DFT (r2SCAN) predicts that LaPdAlSi2 (space group I-4m2) has a zz component of the Si electric-field-gradient tensor in its principal axis system of 2.67 ×10²¹ V/m² and an asymmetry parameter η of the Si EFG tensor of 0.35. DFT (r2SCAN) gives Ga3Pd4MgY2 (space group No. 115) a zz component of the Y electric-field-gradient tensor in its principal axis system of 3.66 ×10²¹ V/m², an asymmetry parameter η of the Y EFG tensor of 0.28, a zz component of the Mg electric-field-gradient tensor in its principal axis system of -0.77 ×10²¹ V/m², an asymmetry parameter η of the Mg EFG tensor of 0.00, a Mg NQCC (absolute value) of 3.72 MHz and a highest zero-field quadrupole resonance frequency of the Mg nuclei of 1.11 MHz.